First-principles data

Task: estimate the r2SCAN + spin-orbit coupling result for the niobium rhenium silicide NbReSi [P-62m] (r2SCAN structure).
Answer: product ρλ of resistivity and mean free path (constant mean free path, along a) 27.9 ×10⁻¹⁶ Ω m², product ρλ of resistivity and mean free path (constant mean free path, along c) 11.4 ×10⁻¹⁶ Ω m² and product ρλ of resistivity and mean free path (constant mean free path, from the conductivity's mean over directions) 18.8 ×10⁻¹⁶ Ω m²

Q: What does HSE06 on r2SCAN geometries give for a Zn atom (neighbours O at 1.90, 1.93, 2.01 and 2.11 Å; nearest metal Zn at 2.87 Å; 5.01 Å from the defect) at an O vacancy (charge +1; the missing O was bonded to 1 Ga and 3 Zn; nearest metals Ga at 1.8 Å, Zn at 2.3 Å, Zn at 2.3 Å, Zn at 2.4 Å and Zn at 3.5 Å) in amorphous Ga-Zn oxide (Ga:Zn = 1:5) (remark: not checked against measurements; a learned potential made the glass; the isotropic part lacks core polarization; this form is never the stable one in HSE06)?
A: The isotropic ⁶⁷Zn hyperfine coupling is 12.4 MHz, the principal ⁶⁷Zn hyperfine value (smallest in size) is 11.5 MHz, the principal ⁶⁷Zn hyperfine value (middle in size) is 11.8 MHz and the principal ⁶⁷Zn hyperfine value (largest in size) is 13.9 MHz.